Simulation summary

ordered Ba0.125Ca0.875Pb2 (Pm) / HSE06 / DOS within ~0.4 eV of EF 0.374 states/eV per atom
ZnFe2Hf2 (P4/mbm), neutral vacancy on the Hf sublattice, calculated in a cell of 30 atoms / r2SCAN / DOS within ~0.4 eV of EF 0.760 states/eV per atom / spin polarisation near the Fermi level -10.78 % / maximum local spin moment 3.155 μB